DFT results

| compound | symmetry | system | theory | result |
|---|---|---|---|---|
| orthorhombic AsBiOS2 | Ima2 | - | DFT (PBEsol) | electron effective mass 0.31 mₑ |
| orthorhombic AsIn5NP3 | Imm2 | - | DFT (PBEsol) | E_f -0.08 eV/atom |
| orthorhombic ordered Ge0.25Si0.75 | Cmcm | (001) in-plane biaxial strain of -1.5% | evGW@r2SCAN | computed lowest direct bandgap 0.970 eV |
| triclinic Cd2Mg4S3Te3 | P1 | - | DFT-LDA | electron effective mass 0.17 mₑ |
| trigonal S5Sn3Te | P3m1 | in the unit cell of Zr3S5Te | optB88-vdW | DOS near E_F (about ±0.2 eV) 0.300 states/eV per atom |
| rhombohedral CCrNTi | R3m | at 7.5 GPa | r2SCAN+rVV10 | cell volume per atom 9.1 Å3/atom |
| trigonal RhPtNiAl3 intermetallic | P3m1 | - | MACE-MPA-0 (machine-learned potential) | bulk modulus K 183 GPa |
| CsNaMg2As2 | P4mm | - | PBEsol on HSE06 bands + SOC | directionally averaged electron mobility at 300 K 287.2 cm²/Vs; basal-plane electron mobility at 300 K 308.9 cm²/Vs; electron mobility along the c axis at 300 K 243.7 cm²/Vs; μ_p at 300 K (isotropic average) 22.48 cm²/Vs; hole drift mobility μ_p (⊥ c, T = 300 K) 30.20 cm²/Vs; μ_h,c (300 K) 7.034 cm²/Vs |